compound	system	method	remark	result
SiHCl₃* dissociation into SiCl₃* and H* on the Si-terminated (112) surface of tetragonal MoSi₂ with 16.9 preadsorbed F atoms per nm²	1.24 nm² cell	harmonic transition-state theory on RPBE//rev-vdW-DF2	the layer has a lower arrangement that the search missed; the surface itself rearranges; the layer rearranges into a higher form than its reference, and a lower one may exist; may include a further rebuilding of the surface; further bonds break past the saddle	log10(s_r) at 300 °C, with s_r the reactive sticking coefficient without blocking by the layer -42.2
the reaction HCOOH* → COOH* + H* on Mo(110) precovered with 3.6 PF3 per nm²	1.12 nm² cell	harmonic transition-state theory on optB88-vdW//rev-vdW-DF2	the same calculation in rev-vdW-DF2 missed its lab check on clean surfaces' barriers; any barrier to entering the layer is left out	log10(s_r) at 300 °C, with s_r the reactive sticking coefficient without blocking by the layer 0.0
loss of one H atom from adsorbed Ir(CH₂CHCH₂)₃ to the Ir(111) surface, leaving Ir(CH₂CHCH₂)₂(CH₂CHCH)* and H*, at a CH₂CHCH₂ precoverage of 1.9 per nm²	1.61 nm² cell	harmonic transition-state theory on r²SCAN+rVV10//rev-vdW-DF2	the same calculation in rev-vdW-DF2 missed its lab check on clean surfaces' barriers; any barrier to entering the layer is left out; may be too fast, as any rise to the separated fragments isn't counted	log10(s_r) at 300 °C, with s_r the reactive sticking coefficient without blocking by the layer 0.0
Rh(CH₂CHCH₂)(CO)₂* → Rh(CH₂CHCH)(CO)₂* + H* on Si-terminated RhSi(011) (MnP type, b < a < c) with 7.6 I nm⁻² preadsorbed	1.58 nm² cell	harmonic transition-state theory on RPBE//rev-vdW-DF2	the layer rearranges into a higher form than its reference, and a lower one may exist; only an estimate, as no saddle converged; may be too fast, as any rise to the separated fragments isn't counted	log10(s_r) at 300 °C, with s_r the reactive sticking coefficient without blocking by the layer -51.9
the reaction HCOOH* → COOH* + H* on Ru(0001) precovered with 1.3 cod per nm²	1.59 nm² cell, cod: 1,5-cyclooctadiene	harmonic transition-state theory on optB88-vdW//rev-vdW-DF2	the same calculation in rev-vdW-DF2 missed its lab check on clean surfaces' barriers; any barrier to entering the layer is left out	log10(s_r) at 300 °C, with s_r the reactive sticking coefficient without blocking by the layer -0.5
the reaction Ru(chd)(CO)3* → Ru(CO)3* + chd* on Al-terminated RuAl(100) precovered with 14.9 Al per nm²	1.61 nm² cell, chd: 1,3-cyclohexadiene	harmonic transition-state theory on rev-vdW-DF2	this method missed its lab check on clean surfaces' barriers; the layer is metastable; DFT didn't follow the whole path; may be too fast, as any rise to the separated fragments isn't counted	log10 of the fraction of gas-phase collisions with the surface that lead to reaction at 300 °C -1.8
formation of SiH₂Cl* and Cl* from SiH₂Cl₂* on the Co/Si-terminated CoSi(100) slab with CH₂CHCH₂ preadsorbed at a surface density of 3.4 nm⁻²	1.17 nm² cell	harmonic transition-state theory on rev-vdW-DF2	this method missed its lab check on clean surfaces' barriers; the saddle has no imaginary mode on a rigid slab; the layer rearranges into a higher form than its reference, and a lower one may exist	log10(s_r) at 300 °C, with s_r the reactive sticking coefficient without blocking by the layer -0.1
reaction Rh(MeCp)(chd)* → Rh(cyclo[C(CH2)CHCHCHCH])(chd)* + H* on Rh(211) precovered with 7.9 O per nm²	1.78 nm² cell, chd: 1,3-cyclohexadiene	harmonic transition-state theory on optB88-vdW//rev-vdW-DF2	the same calculation in rev-vdW-DF2 missed its lab check on clean surfaces' barriers; the layer rearranges into a higher form than its reference, and a lower one may exist; may be too fast, as any rise to the separated fragments isn't counted	log10(s_r) at 300 °C, with s_r the reactive sticking coefficient without blocking by the layer -0.1
reaction Ni(Me-amd)2* → Ni(CH3NC(CH3)NCH2)(Me-amd)* + H* on Al/Ni-terminated NiAl(110) precovered with 12.2 Al per nm²	1.64 nm² cell, Me-amd: N,N'-dimethylacetamidinate	harmonic transition-state theory on optB88-vdW//rev-vdW-DF2	the same calculation in rev-vdW-DF2 missed its lab check on clean surfaces' barriers; the surface itself rearranges; may be too fast, as any rise to the separated fragments isn't counted	log10 of the fraction of gas-phase collisions with the surface that lead to reaction at 300 °C 0.0
dissociation of adsorbed H₂ into 2 adsorbed H on Si-terminated tetragonal WSi₂(112) precovered with Cl at 8.0 atoms/nm²	1.24 nm² cell	harmonic transition-state theory on RPBE//rev-vdW-DF2	the layer has a lower arrangement that the search missed; the surface itself rearranges; may include a further rebuilding of the surface; the saddle is mainly another motion than the bond's breaking	log10(s_r) at 300 °C, with s_r the reactive sticking coefficient without blocking by the layer -10.5
splitting of surface-bound Si₂Cl₆ into adsorbed SiCl₂SiCl₃ and one chlorine adatom on the silicon-terminated (110) face of Mo₃Si precovered with 14.8 fluorine atoms per square nanometer	1.35 nm² cell	harmonic transition-state theory on optB88-vdW//rev-vdW-DF2	the same calculation in rev-vdW-DF2 missed its lab check on clean surfaces' barriers; the layer has a lower arrangement that the search missed; the surface itself rearranges; counts from the reactant's rearranged layer; the top may be too high, as its layer is in a higher form than the reactant's; may include a further rebuilding of the surface; a lower path may have been missed; may be too fast, as any rise to the separated fragments isn't counted	log10(s_r) at 300 °C, with s_r the reactive sticking coefficient without blocking by the layer -22.0
SiH₃N(CH₃)₂(ad) → SiH₂N(CH₃)₂(ad) + H(ad) on NiSi(111) (Ni/Si-terminated) with dmap precoverage 1.9 nm⁻²	1.54 nm² cell, dmap: 1-dimethylamino-2-propoxide	harmonic transition-state theory on optB88-vdW//rev-vdW-DF2	the same calculation in rev-vdW-DF2 missed its lab check on clean surfaces' barriers; the layer has a lower arrangement that the search missed; any barrier to entering the layer is left out; may be too fast, as any rise to the separated fragments isn't counted	log10(s_r) at 300 °C, with s_r the reactive sticking coefficient without blocking by the layer 0.0